{"compound": "Hf2Sn", "space_group": "I4/mmm, No. 139", "method": "PET-OMAD-S (machine-learned potential)", "formation energy [eV per atom]": -0.37}